First-principles data

orthorhombic ordered Cd0.8Hg0.2S0.8Se0.2 [#44] by r²SCAN+SOC -> theoretical Eg (direct) 0.848 eV
SiGe [Cm], (010) surface, 3.9 Å film, hydrogen-capped by GLLB-SC -> theoretical Eg (direct) 3.071 eV
trigonal ordered Na0.5Li0.5BeAs [#164], (11-20) slab, 7.6 Å slab by sX-LDA -> theoretical Eg (direct) 1.814 eV
orthorhombic PtGeS [#29], (100) slab, 8.8 Å slab by HSE -> theoretical Eg (direct) 0.637 eV